Calculated properties

We ran DFT-HSE06 on LiLu2SbO6 [R3] and found that its net magnetic moment μ is 0.00 μB/atom.

We ran r2SCAN+D4 on Cd₃SbTeSe₃I [P6₃mc] and found that its net magnetic moment μ is 0.00 μB/atom.

We ran DFT-r2SCAN on the beryllium molybdenum nitride Be₃MoN₃ [P6₃/mmc] and found that its net magnetic moment μ is 0.00 μB/atom.

We ran DFT-HSE06 on TlSeO₄ [R32] and found that its net magnetic moment μ is 0.00 μB/atom.